Computed values

## Cr2MoSi6 in No. 21
r2SCAN results
electron DOS effective mass: 1.4 m₀
Nc at 300 K: 4.3e+19 cm⁻³
ΔE to next CB: 0.24 eV
hole effective mass mp*: 0.86 m₀
DOS effective mass m*_DOS (holes): 1.3 m₀
effective DOS Nv (T = 300 K): 3.9e+19 cm⁻³